Calculated properties

r²SCAN+rVV10 gives tetragonal CuMn₂GaTe₄ (space group I4̄2m) a total magnetic moment per atom of 0.00 μB per atom.